{"formula": "Ta2CrB2", "sg": "P4/mbm", "case": "C substituting for B, 1 in 12", "xc": "DFT (r2SCAN)", "density of states within about 0.4 eV of the Fermi level [states/eV per atom]": 0.264}
{"formula": "orthorhombic Sc4TeSe", "sg": "Cmcm", "xc": "r2SCAN+SOC", "density of states within about 0.4 eV of the Fermi level [states/eV per atom]": 0.795}
{"formula": "tetragonal Ta2S", "sg": "P4/nmm", "xc": "r2SCAN+D3(BJ)", "density of states within about 0.4 eV of the Fermi level [states/eV per atom]": 0.458}
{"formula": "purple gold (Al2Au)", "case": "Ta replacing Al (TaAl), 1 out of 32", "xc": "hybrid DFT (HSE06)", "remark": "doubtful", "density of states within about 0.4 eV of the Fermi level [states/eV per atom]": 0.293}